First-principles data

formula, symmetry, functional, result
Na2TlSb, #225, r²SCAN+rVV10 shifted to the HSE06 gap, absorption coefficient at 589 nm from direct transitions 120 per μm; theoretical maximum power conversion efficiency of a 0.5 μm thick solar cell from direct absorption 22.8 %
C16H10Br12, #2, r²SCAN+rVV10 shifted to the HSE06 gap, threshold energy for direct absorption of 1 per micrometer 3.34 eV; computed absorption edge offset above E_g 0.00 eV; threshold energy for direct absorption of 10 per micrometer 3.38 eV; absorption coefficient at 589 nm from direct transitions 0.00 per μm; theoretical maximum power conversion efficiency of a 0.5 μm thick solar cell from direct absorption 2.0 %
C15H12N4O, #2, r²SCAN + SOC, spin splitting of the valence band 0.00 meV; coefficient α of the SOC-induced valence-band spin splitting 0.00 eV Å; CB spin splitting 0.00 meV; linear spin-splitting coefficient of the conduction band 0.00 eV Å
cubic CaZrF6, Fm-3m, r2SCAN, conduction-band density-of-states effective mass 13 m0; conduction band effective density of states N_c at 300 K 1.2e+21 cm^-3; spacing of the two lowest CBs 0.00 eV; hole effective mass 5.6 m0; hole DOS mass m_dh 21 m0; VB effective density of states at 300 K 2.4e+21 cm^-3
Mg2Cu7Al12, #174, r2SCAN, bare intraband plasma frequency ħω_p 4.79 eV; smallest principal value of unscreened ħω_p 3.73 eV; energy of the lowest plasmon mode 15.31 eV; localized surface plasmon resonance quality factor −ε_1/ε_2 at 633 nm 0.64; solar absorptance α_s (opaque) 25 %; visible light transmittance of a 10 nm film 13 %
Mg2(OH)3Cl, #62, r2SCAN, minimum oxygen–hydrogen bond distance d_min 0.96 angstrom; minimum magnesium–oxygen bond distance d_min 2.05 angstrom; minimum hydrogen–chlorine bond distance d_min 2.29 angstrom
Sr2BeZrS5, #36, r2SCAN, CBM effective mass 0.60 m0
Sr3In2As4, #12, r2SCAN, r2SCAN E_g w/o SOC 0.42 eV
NbCoNiB2, #119, r2SCAN, B–B nearest-neighbor distance 1.81 angstrom; minimum cobalt–boron bond distance d_min 2.08 angstrom; minimum nickel–boron bond distance d_min 2.08 angstrom; minimum niobium–boron bond distance d_min 2.52 angstrom
Mg2Rh2Zn, #127, r2SCAN, hyperbolic window width 0.00 eV; average interband dielectric loss factor ε″ over the 800–2500 nm band 25
KFeIrP2, #119, r2SCAN, mean atomic volume 20 A^3/atom
BaBi2, #11, r²SCAN+rVV10, formation enthalpy -0.8 eV/atom
Sn5S2I6, #12, r²SCAN+rVV10, mean atomic volume 34 A^3/atom
CaGeO2(OH)2, #9, r2SCAN, 1s orbital population per H atom (occupied states) 0.3; band center ε_1s − E_VBM of occupied H states -5.91 eV
CaNi(CO3)2, #148, r²SCAN+U, conduction-band density-of-states effective mass 7.5 m0; conduction band effective density of states N_c at 300 K 5.2e+20 cm^-3; energy of the next same-spin conduction band above the lowest conduction band 0.20 eV; opposite-spin CB edge relative to the overall CB minimum 1.29 eV; hole effective mass 2.5 m0; hole DOS mass m_dh 3.7 m0
Cd2P2O7·2H2O, #2, r2SCAN, average Bader volume per Cd atom 14.4 Å³; average Bader volume per H atom 1.8 Å³; average Bader volume per P atom 2.8 Å³; average Bader volume per O atom 15.0 Å³